DFT results

ScCd5 (Cmmm), (010) surface; RPBE (remark: relaxed again to a volume 9% larger than its try's); adsorption energy of atomic oxygen at the GGA-RPBE level -0.22 eV; CO adsorption energy (RPBE) -0.01 eV; RPBE adsorption energy of O relative to that of CO -0.21 eV
distrontium cuprate (Sr$_{2}$CuO$_{3}$) (No. 71); r2SCAN+U+rVV10; enthalpy of formation -2.39 eV/atom
LaNi$_{2}$Ga$_{5}$ (103) (No. 71); RPBE; non-dissociative H$_{2}$ adsorption energy with the RPBE functional -0.14 eV
stannite Cu₂HgSnTe₄; HSE06+D3; theoretical E$_{g}$^dir 0.56 eV; bandgap calculated with spin–orbit coupling (SOC) 0.29 eV; theoretical density 6.90 g/cm^3; energy above the convex hull of competing phases -8 meV/atom; vs experiment: density 6.66 g/cm³ (tetragonal, directly measured, not X-ray)
Lu3Pt4 (R-3), (14-50) surface; r²SCAN; surface formation energy 1.33 J/m2
BiGeTe3 (R-3); HSE06 with spin-orbit coupling; theoretical band gap E$_{g}$ 0.16 eV
La3Nd2Sn4 (P21/c), (20-1) surface; r2SCAN+rVV10; surface formation energy 1.08 J/m2
Sr$_{11}$Bi$_{10}$ (No. 71); r2SCAN+rVV10; enthalpy of formation -1.07 eV/atom
Bi$_{4}$WSi$_{5}$O$_{18}$ (No. 6); r²SCAN; max. atomic moment 0.75 μB; μ_0M_s 0.00 T; energy by which FM order is favored over the best competing order -3 meV per magnetic atom
manganese metagermanate ilmenite; HSE06; total magnetic moment per atom 0.00 Bohr magnetons per atom
Ca3SnV12O32 (P1); HSE06; atomic volume 13.7 A^3/atom
La$_{2}$Pt$_{2}$O$_{7}$ (No. 227); HSE06; theoretical E$_{g}$^dir 2.93 eV; bandgap calculated with spin–orbit coupling (SOC) 2.45 eV
Sr$_{2}$TmBiO$_{6}$ (11$\bar{1}$) (No. 14); r²SCAN; surface formation energy 1.19 J/m2
K$_{2}$AuAsS$_{4}$ (No. 11); r2SCAN+rVV10; incompressibility 21 GPa
Ga$_{2}$TeSe$_{2}$ (No. 9); r2SCAN+rVV10; theoretical density 5.30 g/cm^3; energy above the convex hull of competing phases 40 meV/atom; atomization energy per atom 3.35 eV/atom
Li$_{2}$AgSn (No. 216); r²SCAN; theoretical density 5.70 g/cm^3; energy above the convex hull of competing phases -29 meV/atom; atomization energy per atom 2.68 eV/atom; Fermi-level density of states 0.26 per eV per atom
MoO2Br2 (Cc), scheme: MBD-FI, parts: layers; HSE06+TS (on r2SCAN+D4's structures); HSE06+TS exfoliation energy 11.1 meV Å⁻²
dibromodichlorosilane (SiBr$_{2}$Cl$_{2}$) (No. 15); r2SCAN+rVV10; enthalpy of formation -1.19 eV/atom
Ti$_{2}$AsPo$_{2}$ (No. 166); r2SCAN+rVV10; layer exfoliation energy 23.42 meV Å⁻²
Mg2ZrTl (P4/mmm); r²SCAN; atomic volume 21.6 A^3/atom
SrCaAl$_{2}$Si$_{2}$N$_{6}$ (No. 1); HSE06+D3; theoretical band gap E$_{g}$ 4.66 eV
potassium yttrium pyrophosphate (KYP$_{2}$O$_{7}$) (No. 63); a learned potential, harmonic, on a structure that the potential relaxed and DFT didn't; frequency of the softest zone-centre optic mode with a machine-learning interatomic potential (negative when imaginary) 23 cm⁻¹; highest Γ-point phonon frequency without LO-TO splitting (machine-learning potential) 1183 cm⁻¹; phonon ω$_{min}$ over cell-doubling q (ML potential, < 0 if imaginary) -18 cm⁻¹; wavenumber of the largest imaginary mode from a machine-learned force field (written as negative, 0 if absent) -18 cm⁻¹; upper limit of the phonon spectrum predicted by an ML potential 1287 cm⁻¹
Y$_{2}$Cu$_{3}$Si (No. 25); RPBE (remark: −0.55 eV on another face); adsorption energy of atomic hydrogen at the GGA-RPBE level -0.76 eV
Cd$_{4}$ZnTe$_{5}$ (No. 160); r²SCAN; atomic volume 33.8 A^3/atom